DFT results

crystal; system; method; remark; result
hydroxylated (-111) face of monoclinic-phase HfO2 bearing 2.3 terminal and 2.3 bridging OH groups per square nanometer; "Hf atom (in C16H41HfN4; bonded to 4 N, and to O of the surface) of reacted Hf(NEt2)4 (turned into C16H41HfN4 (with H from the slab, on O)), surface concentration Γ = 0.57 nm⁻²"; HSE06 ΔSCF on r²SCAN+rVV10 geometries; "its lab check passed, but had no case like this; its calibration, in a metal, may not carry over; other products may be lower; less sure for a transition metal in a compound"; core-level Hf 4f7/2 binding energy (from the vacuum level of the adsorbate-free surface, calibrated to one measured line) 20.07 eV
2H-molybdenum disulphide; defect pair of a S vacancy defect and a N dopant on a S site, 2H polytype, at the measured lattice, charge -1, C3v symmetry, atom: the defect's N, with 3 Mo as neighbours; r²SCAN; -; "on-site force constant (stiffest axis, with all other atoms held) 21.1 eV/Å²; on-site force constant (middle axis, with all other atoms held) 20.6 eV/Å²; on-site force constant (softest axis, with all other atoms held) 8.51 eV/Å²"